HSE06 run on Cl_O in amorphous In-Zn oxide (In:Zn = 1:2), site: O, original bond lengths: O–Zn 1.96 and 2.03 Å, O–In 2.06 and 2.46 Å (remark: a learned potential made the glass; not checked against measurements; one site in one model; includes a lasting rearrangement of the glass) finished: reaction energy of filling the O vacancy (negative if favourable) (from ½Cl2, charge 0 when empty and +1 when filled, Fermi level at the conduction band minimum) = -1.50 eV
HSE06 run on N_O in amorphous Ga-Zn oxide (Ga:Zn = 1:1), average over sites (remark: a learned potential made the glass; not checked against measurements, and a related check on crystals missed) finished: reaction energy of filling the O vacancy (negative if favourable) (from ½N2, charge 0 when empty and -1 when filled, Fermi level at the conduction band minimum) = -0.42 eV, reaction energy of filling the O vacancy (negative if favourable) (from ½N2, charge +2 when empty and -1 when filled, Fermi level at the conduction band minimum) = -1.69 eV
HSE06 (relaxed in HSE06) run on Cl_O in amorphous In-Ga oxide (In:Ga = 1:5), at the oxygen site whose three bonds to gallium measured 1.85, 1.90 and 1.91 Å before defect formation (remark: a learned potential made the glass; not checked against measurements; one site in one model; includes a lasting rearrangement of the glass) finished: reaction energy of filling the O vacancy (negative if favourable) (from ½Cl2, charge 0 when empty and +1 when filled, Fermi level at the conduction band minimum) = -0.83 eV, reaction energy of filling the O vacancy (negative if favourable) (from ½Cl2, charge +2 when empty and +1 when filled, Fermi level at the conduction band minimum) = -1.48 eV
HSE06 (relaxed in HSE06) run on Cl_O in amorphous In-Zn oxide (In:Zn = 1:3), O site with d(O–Zn) = 2.02 Å and d(O–In) = 2.11, 2.11, 2.45 Å in the defect-free cell (remark: a learned potential made the glass; not checked against measurements; one site in one model) finished: reaction energy of filling the O vacancy (negative if favourable) (from ½Cl2, charge +2 when empty and +1 when filled, Fermi level at the conduction band minimum) = -0.71 eV
HSE06 (relaxed in HSE06) run on chlorine substituting for oxygen in amorphous indium gallium zinc oxide (In:Ga:Zn = 3:2:1), average over sites (remark: a learned potential made the glass; not checked against measurements) finished: reaction energy of filling the O vacancy (negative if favourable) (from ½Cl2, charge +2 when empty and +1 when filled, Fermi level at the conduction band minimum) = -1.98 eV
HSE06 (relaxed in HSE06) run on chlorine substituting for oxygen in amorphous indium gallium zinc oxide (In:Ga:Zn = 1:1:2), average over sites (remark: a learned potential made the glass; not checked against measurements; the sites that gave a value needn't be typical) finished: reaction energy of filling the O vacancy (negative if favourable) (from ½Cl2, charge 0 when empty and +1 when filled, Fermi level at the conduction band minimum) = -1.66 eV
HSE06 run on fluorine substituting for oxygen in amorphous indium gallium zinc oxide (In:Ga:Zn = 1:3:6), O site with d(O–Ga) = 1.93 Å and d(O–Zn) = 1.96, 1.99, 2.05 Å in the defect-free cell (remark: a learned potential made the glass; not checked against measurements; one site in one model; includes a lasting rearrangement of the glass) finished: reaction energy of filling the O vacancy (negative if favourable) (from ½F2, charge 0 when empty and +1 when filled, Fermi level at the conduction band minimum) = -4.85 eV, reaction energy of filling the O vacancy (negative if favourable) (from ½F2, charge +2 when empty and +1 when filled, Fermi level at the conduction band minimum) = -4.64 eV
HSE06 run on chlorine substituting for oxygen in amorphous indium gallium zinc oxide (In:Ga:Zn = 1:3:2), O site with d(O–Ga) = 1.82 Å and d(O–Zn) = 1.99, 2.00, 2.02 Å in the defect-free cell (remark: a learned potential made the glass; not checked against measurements; one site in one model) finished: reaction energy of filling the O vacancy (negative if favourable) (from ½Cl2, charge 0 when empty and +1 when filled, Fermi level at the conduction band minimum) = -1.24 eV, reaction energy of filling the O vacancy (negative if favourable) (from ½Cl2, charge +2 when empty and +1 when filled, Fermi level at the conduction band minimum) = -1.62 eV